{"compound": "YScO4", "space_group": "Cm", "method": "MACE-MPA-0 (machine-learned potential)", "G_Hill [GPa]": 59.47, "VRH Young's modulus [GPa]": 159.2, "Hill-averaged Poisson ratio": 0.338}
{"compound": "Ca2Cu4Zn3Al", "space_group": "P-4m2", "system": "neutral Cu-on-Zn antisite (4-fold site), 30-atom cell", "method": "r²SCAN", "mean radial displacement of the defect's first coordination shell (positive outward) [Å]": -0.003, "largest displacement magnitude among host-lattice atoms [Å]": 0.102}
{"compound": "manganese gold nitride Mn2AuN", "space_group": "R-3m, No. 166", "system": "(11-20)-oriented surface, 8.6 Å slab", "method": "PET-OMat-S (machine-learned potential)", "surface energy per unit area [J m-2]": 1.42}
{"compound": "Cd4Hg2Se5Te", "space_group": "P3m1", "system": "neutral Hg vacancy (site 1 of 2), 48-atom cell, from the pure elements", "method": "HSE", "remark": "doubtful: it includes the strain energy of another functional's geometry", "E_form [eV]": 3.00}